compound & symmetry & case & theory & result \\
\hline
monoclinic CsLiSc2Si4O12 & C2/m & temperature: 300, mass of: Cs, mass: 39.1 & Boltzmann equation in PET-MAD, on a structure that the potential relaxed and DFT didn't, with Cs's mass set to 39.1 & wave-like tunneling fraction of κ_L at 300 K from the Boltzmann transport equation with a machine learning potential and one element's atomic mass altered 6.59 %; four-phonon scattering fraction for heat-carrying phonons at 300 K (BTE, MLIP, one element's mass changed) 5.0 %; κ-weighted median phonon MFP at 300 K with mass substitution on one element (Boltzmann transport, ML force field) 14.7 nm; lattice thermal conductivity along the a axis at 300 K from the Boltzmann transport equation using a machine learning interatomic potential, with the mass of one element altered 12.24 W m⁻¹ K⁻¹; MLIP-based phonon thermal conductivity in the b direction at 300 K from Boltzmann transport theory with one element's mass artificially altered 11.09 W m⁻¹ K⁻¹; lattice thermal conductivity along the c axis at 300 K (BTE, machine-learning potential) with the atomic mass of one element changed 1.38 W m⁻¹ K⁻¹ \\
Cu5Al9TiS20 & C2/m & - & r²SCAN & bulk modulus K 95 GPa \\